Calculations on TiWO5 (Cm) with r2SCAN+U yield a bulk modulus of 149 GPa.